Computed values

| Formula | Symmetry | Case | measured | Method | Remark | Result |
|---|---|---|---|---|---|---|
| La2AsN | P4/mmm, No. 123 | - | - | HSEsol | doubtful: the gap is so narrow that the bands may be crossed or inverted | theoretical smallest direct gap 0.088 eV |
| Ag2SnSe2Te | Cmc2_1, No. 36 | under 0.5 GPa | - | GAM | - | volume per atom 33 Å³ per atom |
| OsAl2B2 | P4/mbm, No. 127 | - | - | SevenNet-0 (machine-learned potential) | - | compression modulus 248 GPa |
| HgTe | P6_422, No. 181 | - | HgTe (F-43m): formation enthalpy -7.6 kcal/mol (298 K) | vdW-DF2 | - | enthalpy of formation 0.1 eV/atom |
| PbGeSeO6 | P312, No. 149 | keeping the PbGeTeO6 lattice | - | DD-RSH-CAM | - | theoretical energy band gap 3.5 eV |
| Sc2Te3 | Fddd | +1.2% shear strain between [100] and [001] | - | r2SCAN | - | strain energy per atom 0.397 meV per atom; tangential stress 0.351 GPa |
| Cr2FePt9 | P4/mmm | - | - | PBEsol | - | elastic stiffness constant C13 206.4 GPa; elastic stiffness constant C33 367.8 GPa; elastic stiffness constant C44 130.8 GPa; largest single-site spin moment (m_max) 3.341 Bohr magnetons; ν (Hill average) 0.317; speed of sound (longitudinal, polycrystalline) 4.696 km/s |
| InGa3Al2N6 | C222 | - | - | PBEsol | - | speed of sound (longitudinal, polycrystalline) 7.528 km/s; transverse acoustic velocity vT in polycrystalline form 4.190 km/s; Debye temperature derived from elastic moduli 612.4 K |
| In2Al2P3Sb | Cm, No. 8 | keeping the Ga2Al2P3Sb lattice | - | MACE-MPA-0+D3(BJ) (machine-learned potential) | - | modulus of rigidity (Hill average) 23.23 GPa; Young's modulus (Voigt–Reuss–Hill average) 64.97 GPa; ν (Hill average) 0.398; speed of sound (longitudinal, polycrystalline) 5.415 km/s; transverse acoustic velocity vT in polycrystalline form 2.225 km/s; Debye temperature derived from elastic moduli 267.4 K |
| Rb2K2MgP2 | R-3m | on the lattice of Rb2K2CdP2 | - | WC | - | theoretical smallest direct gap 0.706 eV |
| LiCd2GaTe4 | I-42m, No. 121 | - | - | PBEsol | - | modulus of rigidity (Hill average) 13.37 GPa; Young's modulus (Voigt–Reuss–Hill average) 35.51 GPa; elastic stiffness constant C11 45.98 GPa; elastic stiffness constant C12 27.07 GPa; elastic stiffness constant C13 29.55 GPa |
| NaInSnTe4 | I-4, No. 82 | - | - | PBEsol | - | average electron effective mass 0.35 m_0 |